Simulation summary

1. melt-quenched amorphous Si0.61B0.3Zr0.09O1.85: r2SCAN+rVV10 (remark: a learned potential made the glass) c_v (harmonic, 100 K) 0.271 J/g·K, c_v (harmonic, 150 K) 0.408 J/g·K, c_v (harmonic, 200 K) 0.525 J/g·K, c_v (harmonic, 250 K) 0.624 J/g·K, c_v (harmonic, 300 K) 0.709 J/g·K, c_v (harmonic, 400 K) 0.842 J/g·K